At the r²SCAN level, Sc$_{2}$Cu$_{2}$Si$_{3}$ in Cmcm shows an average Bader volume of Sc of 11.1 Å³, an average Bader volume of Cu of 13.8 Å³ and an average Bader volume of Si of 19.1 Å³. According to r2SCAN+U, MnInF5 in Immm has an average Bader volume of Mn of 11.9 Å³, an average Bader volume of In of 10.8 Å³ and an average Bader volume of F of 16.8 Å³.